First-principles data

formula	symmetry	system	experimental value	theory	remark	result
brookite titanium dioxide	-	-	TiO2 (rutile, P42/mnm): bulk modulus 215.5 GPa (adiabatic, ultrasonic)	r2SCAN meta-GGA	-	B0 215 GPa
Ag15CuCd8Si8S32	P1, #1	-	-	r²SCANh	-	total magnetic moment per atom 0.0 Bohr magnetons per atom
Zr2NiGe2 (zirconium nickel germanide)	C2/m, #12	(001) surface plane	-	RPA, on RPBE's structures	-	CO adsorption energy E_ads calculated within the random-phase approximation (RPA) -1.05 eV
Gd3AlO6	Cmc21	-	-	r²SCAN (on a learned potential's structures, which DFT didn't relax again where its forces were small, with any size correction from that potential's own relaxations)	here with no correction for the supercell's size	activation barrier for oxygen vacancy migration in three dimensions 1.76 eV
BiAsSe3	R3m, #160	-	-	r²SCAN+rVV10	-	B0 37 GPa
Y3ScO6 (yttrium scandium oxide)	R-3, #148	-	-	HSE06 hybrid DFT	-	theoretical minimum vertical gap between the valence and conduction bands 6.23 eV; theoretical band gap in the presence of spin-orbit coupling 6.21 eV; mass per unit volume 4.83 g/cm^3; energy above the convex hull of competing phases -5 meV atom⁻¹
BiMgSe2I	C2/m, #12	neutral Bi vacancy	-	r2SCAN meta-GGA	-	change in total supercell magnetisation on introducing a vacancy 1 Bohr magnetons
Ba3Pd2Sn2 intermetallic	Pbcm, #57	-	-	r2SCAN meta-GGA	-	E_form -0.8 eV atom⁻¹
LuY15Ge16O56	R-3m, #166	-	-	HSE06 hybrid DFT	-	theoretical energy gap 5.2 eV
Cs3AuSn4 intermetallic	Pmmn, #59	(100) surface plane	-	r2SCAN meta-GGA	-	surface energy 0.2 J m⁻²
GdBiBr6	C2	-	-	r²SCAN+rVV10	-	B0 12 GPa
palladium ditelluride (0001)	P-3m1, #164	-	-	r²SCAN+rVV10	-	workfunction 4.9 eV